Simulation summary

With PET-OMat-S (machine-learned potential), we obtain for Co2NiCu (I4/mmm) a ΔEf of 0.11 eV atom⁻¹.
Calculations on rhombohedral Ta2Si4C5 (R-3m) with DFT-LDA (remark: doubtful: it includes the strain energy of another functional's geometry) yield a ΔEf of -0.05 eV atom⁻¹.
Calculations on orthorhombic Ga5PAs2Sb2 (Imm2) with SevenNet-l3i5 (machine-learned potential) yield a ΔEf of -0.26 eV atom⁻¹.
Calculations on YGa3N4 (Pm-3m) with SevenNet-0 (machine-learned potential) yield a ΔEf of -0.36 eV atom⁻¹.
Calculations on rhombohedral In2Sc2YN5 (R3m) with MACE-MPA-0 (machine-learned potential) yield a ΔEf of -0.98 eV atom⁻¹.
Calculations on tetragonal Ti2SrCaO6 (P4/mmm) with MACE-MPA-0+D3(BJ) (machine-learned potential) yield a ΔEf of -3.35 eV atom⁻¹.
With DFT-LDA, we obtain for Sr3HfSn2O9 (P4/mmm) (remark: doubtful: it includes the strain energy of another functional's geometry) a ΔEf of -3.01 eV atom⁻¹.
Calculations on cubic NbRbF3 (Pm-3m) with DFT (r2SCAN) (remark: doubtful: it includes the strain energy of another functional's geometry) yield a ΔEf of -2.33 eV atom⁻¹.
Calculations on orthorhombic NbTaN2 (Imm2) with DFT (PBEsol) yield a ΔEf of -1.38 eV atom⁻¹.
With PBE+U, we obtain for tetragonal PdGd2BaO5 (P4/mbm) a ΔEf of -3.02 eV atom⁻¹.
Calculations on hexagonal AlCrTiC (P63mc) with DFT-LDA (remark: doubtful: it includes the strain energy of another functional's geometry) yield a ΔEf of -0.49 eV atom⁻¹.
With PBE+D3(BJ), we obtain for trigonal SnWS3Se (P3m1) a ΔEf of -0.42 eV atom⁻¹.